DFT results

Formula, Space group, System, Functional, Result
SnSi10C, "Pm, #6", "phosphorus substituting for silicon (P(Si)) (site 10 of 10), sublattice concentration 1/40", DFT (r2SCAN), calculated gap between the highest occupied and lowest unoccupied levels 0.000 eV
orthorhombic magnesium silicon nitride, "Pna21, #33", "antimony substituting for magnesium (Sb(Mg)), 12.5% Sb substitution", r²SCANh, calculated gap between the highest occupied and lowest unoccupied levels 1.339 eV; total spin moment ms of the cell 1 Bohr magnetons; largest single-site spin moment (m_max) 0.212 Bohr magnetons
SrMn2Sb2, "P-3m1, #164", "tin substituting for antimony (Sn(Sb)), sublattice concentration 1/12", DFT (r2SCAN), calculated gap between the highest occupied and lowest unoccupied levels 0.000 eV
CsRb2IrO4, "I-4m2, #119", "fluorine substituting for oxygen (F(O)), sublattice concentration 1/16", HISS, calculated gap between the highest occupied and lowest unoccupied levels 1.933 eV; total spin moment ms of the cell 7 Bohr magnetons; largest single-site spin moment (m_max) 0.840 Bohr magnetons
SnGeSi10, "Pmm2, #25", "aluminum substituting for silicon (Al(Si)) (site 7 of 10), sublattice concentration 1/20", DFT (LDA), calculated gap between the highest occupied and lowest unoccupied levels 0.000 eV
MgTiTa2O8, "C2, #5", "neutral oxygen vacancy defect (Vac(O)) (next to 2 Ta and 1 Ti), periodic cell with 48 atoms", MN15, calculated gap between the highest occupied and lowest unoccupied levels 3.103 eV